Calculated properties

ZrSnO₄ (space group C2/c), calculated at 600 K; r2SCAN; lattice thermal conductivity: 3.5 W/(m K); isotopically pure lattice thermal conductivity: 3.5 W/(m K); lattice thermal conductivity in 100 nm grains: 3.0 W/(m K); lattice thermal diffusivity: 1.1 mm²/s; isochoric heat capacity: 3.33 MJ/(m³ K); heat capacity weighted anharmonic linewidth percent of frequency: 5.3
Ba₂FeO₃F (space group P4/nmm), calculated at 300 K; r2SCAN+U; lattice thermal conductivity (a): 5.1 W/(m K); lattice thermal conductivity (b): 5.1 W/(m K); lattice thermal conductivity (c): 2.0 W/(m K)
CoV₂S₆ (space group C2/m), calculated at 300 K; r2SCAN+rVV10 (remark: metallic, and in good metals electrons carry most of the heat; the lattice part leaves out scattering by electrons, so may be too high); lattice thermal conductivity (a): 3.5 W/(m K); lattice thermal conductivity (b): 28 W/(m K); lattice thermal conductivity (c): 16 W/(m K)
ferropseudobrookite (FeTi₂O₅), calculated at 300 K; r2SCAN+U; lattice thermal conductivity: 7.7 W/(m K); isotopically pure lattice thermal conductivity: 7.8 W/(m K); lattice thermal conductivity in 100 nm grains: 4.9 W/(m K); lattice thermal diffusivity: 2.9 mm²/s; isochoric heat capacity: 2.70 MJ/(m³ K); heat capacity weighted anharmonic linewidth percent of frequency: 3.1
YAlGeO5 (space group Pbam), at 300 K; r2SCAN; lattice thermal conductivity: 11 W/(m K); isotopically pure lattice thermal conductivity: 11 W/(m K); lattice thermal conductivity in 100 nm grains: 6.7 W/(m K); lattice thermal diffusivity: 4.0 mm²/s; isochoric heat capacity: 2.76 MJ/(m³ K); heat capacity weighted anharmonic linewidth percent of frequency: 1.2
SrCaSn (space group Pnma), calculated at 600 K; r2SCAN; lattice thermal conductivity (a): 0.93 W/(m K); lattice thermal conductivity (b): 1.1 W/(m K); lattice thermal conductivity (c): 0.99 W/(m K)
MgGaAlTeSe3 (space group P1), at 600 K; r2SCAN+rVV10; lattice thermal conductivity (a): 2.7 W/(m K); lattice thermal conductivity (b): 2.8 W/(m K); lattice thermal conductivity (c): 3.6 W/(m K)
Ca₂ScAlS₅ (space group Cmc2₁), calculated at 300 K; r2SCAN; lattice thermal conductivity: 2.1 W/(m K); isotopically pure lattice thermal conductivity: 2.1 W/(m K); lattice thermal conductivity in 100 nm grains: 1.8 W/(m K); lattice thermal diffusivity: 1.2 mm²/s; isochoric heat capacity: 1.76 MJ/(m³ K); heat capacity weighted anharmonic linewidth percent of frequency: 2.2